Calculated properties

Calculations on the reaction Ru(tmm)(CO)3 → Ru(tmm)(CO)2* + CO (Ru(tmm)(CO)3 = tricarbonyl(trimethylenemethane)ruthenium) at a full inhibitor layer of HCOOH (bound by HCOOH + OH* → CHO2* + H2O; 1.4 per nm²) on amorphous SiO2 with a methylated surface, used as a model of SiOCH, having 2.8 Si-CH3 and 1.4 OH per square nanometer (lateral cell area: 1.45 nm²) with rev-vdW-DF2//r²SCAN+rVV10 (remark: not checked against measurements; one patch of a glass that a learned potential made; the slab may have a lower form) yield a ΔE_rxn (separated reactants → adsorbed products) of 1.04 eV and a ΔE_rxn (separated reactants → separated products) of 1.24 eV.